At the DFT-r2SCAN level, a Ga atom (bonded to 5 O at 1.90 to 2.06 Å) in amorphous In-Ga-Zn oxide (In:Ga:Zn = 2:2:1) (defect-free, quenched sample 3) (remark: such values missed their lab check; a learned potential made the glass) shows a NQCC C_Q for Ga-71 of -9.8 MHz and an EFG asymmetry parameter η of 0.42.

At the LAK with a full core hole on r2SCAN geometries level, an O atom (neighbours In at 2.14 Å (which has 5 O), In at 2.15 Å (6 O), In at 2.18 Å (6 O), Ga at 2.28 Å (5 O)) in amorphous In-Ga-Zn oxide (In:Ga:Zn = 2:1:2) (defect-free, quenched sample 4, 1 eV broadening, energy scale calibrated to ZnO's measured peak) (remark: such values missed their lab check; a learned potential made the glass) shows an onset energy of the oxygen K-edge NEXAFS spectrum at the 0.25 Mb level of 531.72 eV, a centroid energy of the O K-edge absorption spectrum between 528 and 548 eV of 538.02 eV, an O K-edge NEXAFS peak position (1st of 4) of 533.2 eV, an O K-edge photoabsorption peak location (no. 2 of 4) of 535.9 eV, an O K-edge XAS peak energy E$_{peak}$ (3rd of 4) of 539.5 eV and an E$_{peak}$ (O K-edge XAS, peak 4 of 4) of 546.1 eV.

At the r2SCAN+rVV10 level, the etch step (*Si)3SiH + H2O(g) → (*Si)3Si(OH) + H2(g) (H2O replacing H) on Si(111) covered by 1 ML H (one per top Si atom) (1.15 nm² cell) shows a silicon-oxygen distance in the transition-state geometry, for the bond that forms of 1.89 Å, a H-H distance at the transition state (a bond that the reaction forms) of 1.14 Å, an interatomic O-H distance in the activated complex (bond cleaved by the reaction) of 1.13 Å, an interatomic Si-H distance in the activated complex (bond cleaved by the reaction) of 1.78 Å and an ω$_{imag}$ at the TS, lower bound on its absolute value of 1191 cm⁻¹.

According to HSE06 ΔSCF on r2SCAN geometries, the O atom (of those within 4 Å) whose 1s level changes most at an O vacancy (charge 0) in amorphous indium gallium zinc oxide with an atomic ratio of In:Ga:Zn = 3:2:1 (remark: not checked against measurements; a learned potential made the glass; some sites may ionize in a larger cell; some sites aren't minima in HSE06) has an O 1s XPS binding-energy shift from the element's mean in the defect-free film (8-site average) of -0.20 eV, a shift in O 1s core-electron binding energy (ΔCEBE) from the O average of the film without defects, minimum of 8 sites of -1.30 eV, an O 1s core-level binding energy shift relative to the O average in the defect-free film (maximum over 8 sites) of 0.83 eV and a 1σ spread of the O 1s core-level binding-energy shift over 8 sites of 0.64 eV.

According to non-spin-polarized r2SCAN+rVV10//rev-vdW-DF2 in VASP, the dissociation of adsorbed RuO(CH$_2$CHCH$_2$) into adsorbed Ru(CH$_2$CHCH$_2$) and O on Ru(0001) (remark: the same calculation in rev-vdW-DF2 missed its lab check; these minima needn't be the lowest) has a forward reaction barrier relative to the local minimum directly before the TS of 0.211 eV and an E$_a$,rev from the local minimum directly following the TS of 0.421 eV.

At the rev-vdW-DF2 level, the reaction Al(Me-amd)(CH3)* → Al(Me-amd)* + CH3* on Al-terminated θ-CuAl2(001) (Me-amd: N,N'-dimethylacetamidinate) (remark: this method missed its lab check; the barrier may be too low, as DFT didn't follow the whole path) shows an activation energy from the adsorbed reactant of 1.22 eV.

According to DFT-r2SCAN, an O atom (bonded to 3 In and 1 Zn; 3.42 Å from the defect) at an O vacancy (charge 0; the missing O was bonded to 3 In; nearest metals In at 1.5 Å, In at 1.9 Å, In at 2.6 Å, In at 3.0 Å and In at 3.5 Å) in amorphous In-Ga-Zn oxide (In:Ga:Zn = 10:1:1) (remark: not checked against measurements; a learned potential made the glass; with the core hole its sign may differ) has an initial-state O 1s core-level binding energy shift relative to the O average in the defect-free film of 0.29 eV and a defect-induced initial-state shift in the O 1s binding energy of the same atom of -0.26 eV.

According to LC-ωPBE-D3(BJ)/SMD//B3LYP-D4, the breaking of the germanium–oxygen bond of GeF$_3$-OSiH$_3$, a cluster mimicking the oxide formed from SiGe, by the F⁻ ion in water (3 further explicit waters, etchant at 1 mol/L, associative path) (remark: this method missed its lab check) has a Δ‡G at 25 °C (greatest increase from the reactants or any preceding local minimum) of 42.5 kJ/mol and a log10 of the pseudo-first-order Eyring rate constant per bond in s⁻¹ at 25 °C and 1 mol/L etchant of 5.3.

According to rev-vdW-DF2//r2SCAN+rVV10, AlEt3 adsorbed on hydroxylated wurtzite ZnO(10-10), with 3.0 terminal OH, 3.0 bridging OH and 3.0 H2O per nm² (coverage 0.75 per nm², intact) (remark: not checked against measurements; counts from the monomer, though the vapour can be largely dimers; a bond of the surface opens) has an adsorption energy E$_{ads}$ (negative = exothermic) of -1.52 eV.

According to transition-state theory on HSE06-D3(BJ)//r2SCAN+rVV10, the reaction In(CH3)3(g) + NH2* → NH(In(CH3)2)* + CH4(g) (exchange with a surface group; the two bonds swap partners) at a surface In atom on otherwise H-covered InN(0001) (H on three top atoms in four, a neighbouring In bears H, 1.30 nm² cell) (remark: not checked against measurements; a lower path may exist; the surface rearranged as it relaxed) has a base-10 logarithm of the per-site rate (s⁻¹, per free site) of barrier crossing from the gas at 1 Torr and 400 °C of -3.9, a base-10 logarithm of the per-site rate (s⁻¹, per free site) of barrier crossing from the gas at 1 Torr and 550 °C of -3.2, a base-10 logarithm of the per-site rate (s⁻¹, per free site) of barrier crossing from the gas at 1 Torr and 700 °C of -2.6, a lg(k/s⁻¹), adsorbed state → TS, at 400 °C of 3.8, a lg(k/s⁻¹), adsorbed state → TS, at 550 °C of 5.3 and a lg(k/s⁻¹), adsorbed state → TS, at 700 °C of 6.4.

At the DD-PBE0 on HSE06 geometries level, Fe$_\text{i}$ in beta-trisilicon tetranitride (charge -2, spin 1, about Cs symmetry, nucleus: Fe with 4 Si at 2.29 to 2.42 Å and 3 N at 2.37 to 2.45 Å, part of the defect and with the most spin) (remark: transition-metal guests' couplings missed their lab check; the orbital term is left out, and may be large) shows an isotropic ⁵⁷Fe hyperfine coupling constant A$_{iso}$ of 23.4 MHz and an anisotropic ⁵⁷Fe hyperfine coupling constant b (A∥ = a + 2b) of 2.02 MHz.

At the rev-vdW-DF2//r2SCAN+rVV10 level, the ligand transfer O* + NbCl5 → O-NbCl4* + Cl*, which hands Cl to a top Zr atom (originally bonded to 6 O) on bare monoclinic ZrO2(-111) (1.33 nm² cell) (remark: not checked against measurements) shows an adsorption energy before reaction (negative if bound) of -2.87 eV and a ΔE from the separated reactants to the product of -3.07 eV.

At the harmonic transition-state theory on RPBE//rev-vdW-DF2 level, the MoCl$_2$ + H → MoCl + HCl reaction with all species adsorbed on Mo(111) (remark: only an estimate, as no saddle converged; a reactant or product has no intact minimum) shows a log10 of the forward reaction rate per site in s⁻¹ at unit coverages and 200 °C of -20.0, a log10 of the forward reaction rate per site in s⁻¹ at unit coverages and 300 °C of -14.1 and a log10 of the forward reaction rate per site in s⁻¹ at unit coverages and 400 °C of -10.0.

At the r2SCAN+rVV10 level, O-deficient, In-doped monoclinic ZrO$_2$ (P21/c), 6.25% of cation sites holding In and 1.56% of O sites empty for charge neutrality (clamped to the polar phase's (001) plane at +2% biaxial strain, in its own lowest orientation, one quasi-random Zr30In2O63 cell) shows an average Z*$_{Born}$(In) of 3.56 e, an average Z*$_{Born}$(Zr) of 5.27 e and an average Z*$_{Born}$(O) of -2.62 e.

According to rev-vdW-DF2, a single Ag-for-Al substitution 4.9 Å under the mixed Al–Sc termination of Al$_3$Sc(111) (remark: this method missed its lab check on pure metals) has a substitution energy E$_{sub}$ (Ag on the Al site, elemental solid reference states) of 0.28 eV.

At the r2SCAN+rVV10 level, rutile TiO$_2$ with 2 La_Ti and 1 V_O per 8-f.u. cell (lowest arrangement found, (101) film clamped to the lattice of SnO2, space group P1) (remark: not checked against measurements; the rutile cell is probably only metastable; the rutile cell is partly reconstructed; for one orientation of the dopants) shows a mean titanium–ligand distance of 1.880 Å, a shortest Ti–X bond (X = any bonded atom) of 1.722 Å, a Ti effective coordination number of 4.7, a maximum Ti displacement from the ideal position of 0.75 Å, a mean lanthanum–ligand distance of 2.422 Å and a shortest La–X bond (X = any bonded atom) of 2.311 Å.

According to r2SCAN+rVV10, the reaction MgCl2(NH3)2* + 2 H* (on O) → Mg vacancy holding 2 H + MgCl2(NH3)2(g) at a top Mg atom (originally bonded to 5 O) on clean MgO(100) (1.41 nm² cell) (remark: not checked against measurements; a state may be metastable) has an energy change on desorption of the etch product of 2.48 eV.

According to ωB97M-V//ωB97X-D3(BJ), gas-phase bond cleavage in NiBr$_2$⁻ yielding NiBr + Br⁻ (remark: not checked against measurements) has an energy change on dissociation at 0 K of 2.92 eV.

According to r2SCAN+rVV10, a substrate-free Hf$_{0.5}$Zr$_{0.5}$O$_2$ film with a thickness of 5 cation layers, cut parallel to the (111) plane of the polar Pca21 crystal (polar axis c, Hf and Zr in alternate planes, at -3% biaxial strain, with 1 × (OH⁻ added on the positive face and H⁺ added on the negative face) per 43 Å² cell) (remark: not checked against measurements; rough, as the bare film leaves this phase) has a ΔE per surface charge pair added by H$_2$O uptake, vs. the bare slab (negative if favorable) of -1.683 eV.

At the r2SCAN+rVV10 level, wurtzite ZnO doped with 50% Mg on the cation sites ((0001) film at -1% biaxial strain, one quasi-random Zn24Mg24O48 cell) shows an average volume per cation of 23.23 Å^3, a ratio of the c to the a lattice parameter of 1.615, a mean wurtzite internal parameter u of 0.3799 and a mean biaxial stress (tension positive) of -2.1 GPa.

At the r2SCAN molecular dynamics level, a primary O recoil in Al$_2$O$_3$ (aluminium oxide) (corundum structure, bonded to 4 Al, 190-atom cell at 0 K, kicked about 3° off the line of one of its bonds, away from that neighbour, 45° from pointing at a bonded neighbour, 60° from the c axis, on a line that passes 1.0 Å from the O atom 4.5 Å ahead, one trajectory after a recoil of 35.7 eV) shows a recoil atom displacement after 28.14 fs of 3.84 Å, a recoil atom displacement after 41.01 fs of 4.79 Å, a recoil atom displacement after 62.95 fs of 4.98 Å, a recoil atom displacement after 92.64 fs of 4.89 Å, a recoil atom displacement after 140.79 fs of 4.90 Å and a recoil atom displacement after 208.53 fs of 5.14 Å.

At the RPBE//rev-vdW-DF2 level, AlI$_3$ on Al-terminated Al$_3$Ti(110) (remark: the same calculation in rev-vdW-DF2 missed its lab check; some starts fell apart, so it may be short-lived) shows an E$_{ads}$ (negative if bound) of -1.36 eV and a formation energy with Al(s), HI(g) and H$_2$(g) as reference states of -4.04 eV.

According to r2SCAN + Landauer transport, O_i at the fcc Ir asymmetric Σ75 (3 $\bar{4}$ 0)/(2 $\bar{1}$1 10) GB (52.2° misorientation) (site ranked 16 of 132 from the most stable by a learned potential, 0.9 solute atoms per nm²) (remark: this method missed its lab check on pure metals' clean boundaries) has a solute contribution to the specific grain boundary resistance of 0.024 fΩ m², an area-specific resistance of 0.610 fΩ m², an average reflection probability R for electrons incident from the (3 $\bar{4}$ 0) grain of 55.6 %, an average reflection probability R for electrons incident from the (2 $\bar{1}$1 10) grain of 54.9 % and a Landauer conductance per unit area of 0.9054 ×10¹⁵ S/m².

At the r2SCAN+rVV10 level, SiH$_2$I$_2$ adsorbed on the amorphous InGaZnO$_4$ surface carrying 6.9 OH per square nanometre (coverage 0.86 per nm², intact) (remark: one small patch, and a learned potential made the glass; the surface is metastable, as it has a lower form; at best metastable, as a reacted form is lower in r2SCAN+rVV10) shows a shortest interfacial Si-O bond, adsorbate Si to substrate O of 1.90 Å, a length of the shortest O-H···I H-bond, measured from the surface H atom to the acceptor of 2.81 Å, a largest I-Si bond length change, adsorbed minus free molecule of 0.254 Å and a largest Si-H bond length change, adsorbed minus free molecule of -0.005 Å.